Computed values

crystal  space group  case  method  remark  energy of formation [eV]
Sr2Bi2O5  P21/c, No. 14  neutral V_Bi, 36-atom supercell, referenced to the pure elements  r²SCAN+D3(BJ)  doubtful: it includes the strain energy of another functional's geometry  5.45
TlSbSe2  P1, No. 1  neutral V_Se (site 3 of 4), 32-atom supercell, referenced to the pure elements  DFT-LDA  doubtful: it includes the strain energy of another functional's geometry  1.50
Mg2ScAu4Al  R-3m, No. 166  neutral V_Sc, 32-atom supercell, referenced to the pure elements  HSE  doubtful: it includes the strain energy of another functional's geometry  2.40
In6GaP6Sb  Cm  neutral Ga-on-In antisite (site 2 of 6), 42-atom cell, from the pure elements  SCAN+rVV10  doubtful: it includes the strain energy of another functional's geometry  -0.01
La3Te4  I-43d, No. 220  neutral Ar_i, 28-atom simulation cell, Te-rich chemical potentials  GGA-PBEsol  -  4.17
GaAl3As4  P3m1, No. 156  neutral Ga_As (site 4 of 4), 32-atom supercell, referenced to the pure elements  MACE-MPA-0 (machine-learned potential)  -  1.99
V2MoCr  P4/mmm, No. 123  neutral v_V, 32-atom supercell, referenced to the pure elements  PET-OMat-S (machine-learned potential)  -  3.57
Cd5HgSeTe5  P3m1, No. 156  neutral V_Cd (site 5 of 5), 36-atom supercell, referenced to the pure elements  HSE  doubtful: it includes the strain energy of another functional's geometry  3.59
Zr3CoPtNiAl3  P3  neutral Zr vacancy, 27-atom cell, from the pure elements  HSE  doubtful: it includes the strain energy of another functional's geometry  4.18
La2Rh4AlGe3  P-4m2, No. 115  neutral V_Rh (site 3 of 3), 30-atom supercell, referenced to the pure elements  r²SCAN+D3(BJ)-ATM+SOC  doubtful: it includes the strain energy of another functional's geometry  1.82
RuCuZn2  P4/mmm, No. 123  neutral V_Zn, 32-atom supercell, referenced to the pure elements  vdW-DF-cx  doubtful: it includes the strain energy of another functional's geometry  2.82
Hf2TaNbC4  R-3m, No. 166  neutral V_Nb, 32-atom supercell, referenced to the pure elements  PET-OMat-S (machine-learned potential)  -  6.17
MgRh2NiC  P4/mmm, No. 123  neutral V_Rh, 30-atom supercell, referenced to the pure elements  HSE  doubtful: it includes the strain energy of another functional's geometry  2.16
La2Ir4SbAs3  P-4m2, No. 115  neutral V_Ir (site 2 of 3), 30-atom supercell, referenced to the pure elements  r²SCAN  -  0.24
BeHg6Te7  R3  neutral Cu interstitial, 28-atom cell, from the pure elements  HSE  doubtful: it includes the strain energy of another functional's geometry  1.39
CsClF2  Pnnm, No. 58  neutral V_Cl, 32-atom supercell, referenced to the pure elements  SOGGA  doubtful: it includes the strain energy of another functional's geometry  2.08